DFT results

Compound  Symmetry  Theory  Result
Ga2SeS  P-3m1  r2SCAN with spin–orbit coupling  hole-band spin splitting 0.00 meV; linear-in-k valence-band spin-splitting parameter 0.00 eV Å; spin-splitting energy ΔE (CB) 0.00 meV; spin-splitting strength α in the conduction band 0.00 eV Å
KAgPtF6  P-31c  r2SCAN with spin–orbit coupling  hole-band spin splitting 0.00 meV; linear-in-k valence-band spin-splitting parameter 0.00 eV Å; spin-splitting energy ΔE (CB) 0.00 meV; spin-splitting strength α in the conduction band 0.00 eV Å
AgHg2O2(NO3)  Pnma  r2SCAN with spin–orbit coupling  hole-band spin splitting 0.00 meV; linear-in-k valence-band spin-splitting parameter 0.00 eV Å; spin-splitting energy ΔE (CB) 0.00 meV; spin-splitting strength α in the conduction band 0.00 eV Å
CoAsTe  P2_13  r2SCAN with spin–orbit coupling  hole-band spin splitting 51 meV; spin-splitting energy ΔE (CB) 19 meV
Cs2KGaH6  Fm-3m  r2SCAN with spin–orbit coupling  hole-band spin splitting 0.00 meV; linear-in-k valence-band spin-splitting parameter 0.00 eV Å; spin-splitting energy ΔE (CB) 0.00 meV; spin-splitting strength α in the conduction band 0.00 eV Å
CsScSnCl6  P312  r2SCAN with spin–orbit coupling  hole-band spin splitting 21 meV; spin-splitting energy ΔE (CB) 21 meV
Li2SrSiO4  P3_121  r2SCAN with spin–orbit coupling  hole-band spin splitting 0.00 meV; spin-splitting energy ΔE (CB) 0.00 meV
CaGe2O5  P-1  r2SCAN with spin–orbit coupling  hole-band spin splitting 0.00 meV; linear-in-k valence-band spin-splitting parameter 0.00 eV Å; spin-splitting energy ΔE (CB) 0.00 meV; spin-splitting strength α in the conduction band 0.00 eV Å